DFT results

Compound, Space group, Functional, Bulk modulus [GPa]
Mg₄TiSiO₈, P3m1, PBEsol, 116